First-principles data

formula, space group, case, theory, remark, result
MgS2C2O6F6, R-3, -, rVV10, without LO-TO splitting, top zone-centre optical mode 1168 cm-1
ordered Cd0.75Hg0.25Se, Pm, "neutral V_{Se} (site 3 of 4), 32-atom simulation cell", DD-RSH-CAM, -, calculated max. energy gap near E_F 2.112 eV; calculated energy of the lowest unoccupied state relative to the highest occupied state 2.112 eV
Zr3Fe2Cu, P4/mmm, -, DFT (r2SCAN), -, mean atomic volume 16 Å³ per atom
K2MgCoH6, P-3, -, DFT (LDA), -, electronic DOS in a window of about ±0.4 eV centered on the Fermi energy 0.254 states/eV per atom
BaAgGaGe2, I-4m2, "Pb_{Ga}, 1/5 substitution", BEEF-vdW, -, electronic DOS in a window of about ±0.4 eV centered on the Fermi energy 0.379 states/eV per atom
(110) TaPt surface, P4/mmm, slab thickness = 17.8 Å, DFT (LDA), -, electronic DOS in a window of about ±0.2 eV centered on the Fermi energy 0.717 states/eV per atom
Ti2Sn3S4Se6, Cm, -, r2SCAN+D3(BJ), -, formation enthalpy -0.8 eV atom⁻¹
Y3Au2Al3, P31m, -, hybrid DFT (HSE06), -, electronic DOS in a window of about ±0.4 eV centered on the Fermi energy 0.475 states/eV per atom
Mn8Co, I4/mmm, "(110) surface, 10.4 Å film", DFT-PBEsol, "doubtful: the cells may be in different spin or electronic states, so their differences needn't come from the stated change", electronic DOS in a window of about ±0.2 eV centered on the Fermi energy 1.377 states/eV per atom
AgCu6In, P-6m2, "Fe substituting for Cu (site 1 of 2), 1 in 18", DFT-PBEsol, -, electronic DOS in a window of about ±0.4 eV centered on the Fermi energy 0.373 states/eV per atom; DOS spin polarization near E_F -27.86 %; net magnetic moment of the simulation cell (spin only) 2.909 Bohr magnetons; maximum local spin moment 2.691 Bohr magnetons
Co3PtNi2, I41/amd, -, PET-OMat-S (machine-learned potential), without LO-TO splitting, top zone-centre optical mode 259 cm-1
SrAu3Sn2, P-1, "neutral Au vacancy (12-fold site), 24-atom cell", TASK, -, electronic DOS in a window of about ±0.4 eV centered on the Fermi energy 0.304 states/eV per atom
MgZn7SeTe7, Pmm2, -, hybrid DFT (HSE06), -, compression modulus 48 GPa
Ti2NiAl3, -, "(10-10) surface slab, ≈9-Å-thick layer with the outermost Al substituted by Cu, indices in the ordered crystal's lattice basis", hybrid DFT (HSE06), -, electronic DOS in a window of about ±0.2 eV centered on the Fermi energy 0.381 states/eV per atom; DOS spin polarization near E_F 24.80 %; maximum local spin moment 1.341 Bohr magnetons
Ge2S3Se, Cm, "P substituting for S (site 2 of 3), 5.56% P", DFT (LDA), doubtful, calculated max. energy gap near E_F 0.686 eV
Y8Sb3Te4, C2/m, -, DFT (LDA), -, electronic DOS in a window of about ±0.4 eV centered on the Fermi energy 0.495 states/eV per atom